Computed values

- CGT in R-3, rhombohedral: r2SCAN+rVV10 shear modulus 19 GPa, Young's modulus 47 GPa
- Au3 H1 O8 Se2 in P-1, triclinic: r²SCAN shear modulus 7 GPa, Young's modulus 19 GPa
- rubidium tetraborate in P-1, triclinic: r²SCAN shear modulus 24 GPa, Young's modulus 61 GPa
- Ti7Mn8Sn5 in I-4m2: r²SCAN shear modulus 45 GPa, Young's modulus 117 GPa
- tetragonal Zr$_2$Fe: r²SCAN shear modulus 19 GPa, Young's modulus 54 GPa
- Cr3Rh5 in Amm2: r²SCAN shear modulus 111 GPa, Young's modulus 282 GPa
- H6 Sr1 Th2 in Immm, orthorhombic: r²SCAN shear modulus 37 GPa, Young's modulus 96 GPa
- BaMn2SbP in I4mm: r²SCAN shear modulus 28 GPa, Young's modulus 69 GPa
- B1 Co1 Nb1 in P-62m, hexagonal: r²SCAN shear modulus 165 GPa, Young's modulus 410 GPa
- manganese monoxide in Pm-3n, cubic: r2SCAN+U shear modulus 17 GPa, Young's modulus 49 GPa [observed: MnO (cubic, Fm-3m): Young's modulus 173 GPa (polycrystal, 293 K); MnO (rock salt, Fm-3m): shear modulus 69 GPa (single crystal, 280 K, Hill average from single-crystal constants, ultrasonic pulse)]
- MgZrCo4 in F-43m: GGA-PBEsol shear modulus 73 GPa, Young's modulus 191 GPa
- Hf2Mn4Zn3C3 in Cmcm: GGA-PBEsol shear modulus 122 GPa, Young's modulus 302 GPa
- Cu5 O4 in C2/m, monoclinic: r2SCAN+U shear modulus 46 GPa, Young's modulus 123 GPa
- Cr1 Ni8 V3 in Fmmm, orthorhombic: GGA-PBEsol shear modulus 109 GPa, Young's modulus 285 GPa
- C2 Nb1 Os6 Ta1 in P4/mmm, tetragonal: r²SCAN shear modulus 173 GPa, Young's modulus 446 GPa
- As3 Ga4 P1 in I-42m, tetragonal: r²SCAN shear modulus 50 GPa, Young's modulus 123 GPa